Simulation summary

[BEEF-vdW] Hf4Zr3CN6 [Cm, monoclinic]: density of states N(E) averaged over approximately EF ± 0.4 eV = 0.309 states/eV per atom
[GGA-PBEsol] MgRhCu2 [P4/mmm, tetragonal], neutral Mg vacancy, calculated in a cell of 32 atoms: density of states N(E) averaged over approximately EF ± 0.4 eV = 0.594 states/eV per atom
[r²SCAN+D3(BJ)] Pd5SnTe2, neutral Pd antisite on the Sn site in a sheet, calculated in a cell of 32 atoms: density of states N(E) averaged over approximately EF ± 0.4 eV = 0.523 states/eV per atom
[r²SCAN] Fe7Ni2 [P-3m1, trigonal]: density of states N(E) averaged over approximately EF ± 0.4 eV = 0.718 states/eV per atom, degree of spin polarisation around EF = -62.82 %, max. atomic spin moment ms = 2.908 μ_B
[r²SCAN] Ti6ZnAs2 [P31m, trigonal], neutral As vacancy, calculated in a cell of 54 atoms: density of states N(E) averaged over approximately EF ± 0.4 eV = 0.797 states/eV per atom
[r²SCAN+SOC] fluorite-type platinum dialuminide [Fm-3m, cubic], Mo substitutional on Pt, 1/16 substitution: density of states N(E) averaged over approximately EF ± 0.4 eV = 0.388 states/eV per atom
[HSE06] Y2Co3Ge [R-3m, rhombohedral], neutral C interstitial, calculated in a cell of 24 atoms (remark: doubtful: the cells may be in different spin or electronic states, so their differences needn't come from the stated change): density of states N(E) averaged over approximately EF ± 0.4 eV = 0.348 states/eV per atom
[r²SCAN+rVV10] tetragonal manganese mononitride, Ni substitutional on Mn, 1/16 substitution: density of states N(E) averaged over approximately EF ± 0.4 eV = 0.294 states/eV per atom, degree of spin polarisation around EF = 3.35 %, max. atomic spin moment ms = 3.457 μ_B
[HISS] Ba2Mg3Ag [R-3m, rhombohedral]: density of states N(E) averaged over approximately EF ± 0.4 eV = 0.747 states/eV per atom
[HSE06] MoRu2Ni2 [Fmm2, orthorhombic]: density of states N(E) averaged over approximately EF ± 0.4 eV = 0.828 states/eV per atom
[HSE06] UBC (uranium borocarbide) [Cmcm, orthorhombic]: density of states N(E) averaged over approximately EF ± 0.4 eV = 0.656 states/eV per atom
[GGA-PBEsol] TaSn2S4Se2, Te substitutional on S (next to 3 Sn) in a sheet, 1/12 substitution: density of states N(E) averaged over approximately EF ± 0.4 eV = 0.252 states/eV per atom